First-principles data

GdReH9 (P6_3/mmc)
functional: r2SCAN shifted to the HSE06 gap
α at 589 nm (direct transitions only): 16 per μm

SrLaMnO4 (I4mm)
functional: r2SCAN+U
net magnetization: 0.57 μB per atom

Mg6Pd5Pt (Cmmm)
functional: r2SCAN
principal EFG component V_zz at the Pt site: -5.96 ×10²¹ V/m²
electric field gradient asymmetry η at the platinum nucleus: 0.11

gallium sesquisulfide (Ga2S3) (Cm)
functional: r2SCAN+SOC
Seebeck coefficient S (undoped, DOS scattering, 900 K): -973 μV K⁻¹

KErO2 (R-3m), Cl on O's site, in the growth that favours it most
functional: r2SCAN with HSE06 band edges
remark: further charges may be stable
ΔE_f(q = +1) with the Fermi energy at the VBM: -1.24 eV

CuMnTe2 (P-4m2)
functional: r2SCAN+SOC
MAE density: -1.03 MJ/m³
magnetocrystalline anisotropy energy: -0.70 meV per magnetic atom

Ga3SiCN3 (Pm)
functional: r2SCAN
C a-axis RMS displacement at 298 K: 0.059 Å
rms displacement of C along the b axis at 298 K: 0.056 Å
u_rms of C along c at 298 K: 0.059 Å
N a-axis RMS displacement at 298 K: 0.058 Å
rms displacement of N along the b axis at 298 K: 0.060 Å
u_rms of N along c at 298 K: 0.059 Å

monolayer BiOBr on Au(111)
functional: r2SCAN+rVV10 with HSE06 band edges
remark: this method failed a lab check: a barrier's change between two contacts, against spectra
Schottky barrier to the conduction band: -0.153 eV

LuAl3C3 (P6_3/mmc), holes
functional: r2SCAN+SOC
remark: The undoped crystal's own electrons and holes change the coefficient by 10 μV/K or more up to 10¹⁹ per cm³ at 600 K and up to 10²⁰ at 900 K, and the second set's often at heavier doping and lower temperature too. Those values, of which some even have their sign reversed, hang on the gap, and on giving electrons and holes the same relaxation time. r2SCAN usually makes a gap too narrow. HSE06 gives these bands a gap of 0.70 eV
peak τ-scaled power factor σS²/τ at room temperature under the constraint abs(S) ≥ 100 μV K⁻¹: 4.1 ×10¹⁰ W/(m K² s)
peak τ-scaled power factor σS²/τ at 600 K under the constraint abs(S) ≥ 100 μV K⁻¹: 12 ×10¹⁰ W/(m K² s)
peak τ-scaled power factor σS²/τ at 900 K under the constraint abs(S) ≥ 100 μV K⁻¹: 31 ×10¹⁰ W/(m K² s)

Ge3Sb4O12 (I-43d)
functional: r2SCAN
polaron effective mass m*_p (electron): 3.9 m_0
h⁺ polaron eff. mass: 12 m_0

KHCO3 (P21/c), holes
functional: HSE06+SOC
remark: The holes are so heavy that they may hop rather than move in bands, which the calculation assumes
maximum power factor divided by relaxation time at room temperature: 9.1 ×10¹⁰ W/(m K² s)

magnesium orthosilicate (Mg2SiO4) (P-3m1), substitutional nitrogen impurity at the oxygen site, 2d (1/3, 2/3, z) with z = 0.73
functional: r2SCAN with HSE06 band edges
trap level E_t − E_v (+1/0): 1.22 eV
trap depth E_c − E_t (+1/0): 5.45 eV